When the (11-20) surface of V4ZnAlC2 [P-6m2] (4.3 Å film) is calculated with DFT-LDA, the D(E) averaged from about 0.2 eV below to about 0.2 eV above EF is 0.627 states/eV per atom. We ran optB88-vdW on the (110) facet of IrIn₂ [Fm3̄m, no. 225] (11.2 Å film) (remark: doubtful) and found that its D(E) averaged from about 0.2 eV below to about 0.2 eV above EF is 0.460 states/eV per atom. We ran HISS+SOC on the (112̄0) facet of SrMgPdAg [R3m, no. 160] (4.6 Å film) and found that its D(E) averaged from about 0.2 eV below to about 0.2 eV above EF is 0.343 states/eV per atom. When the (100) surface of Ca2Ni2Ga3 [C2/m] (8.9 Å film) is calculated with DFT (PBEsol), the D(E) averaged from about 0.2 eV below to about 0.2 eV above EF is 0.662 states/eV per atom.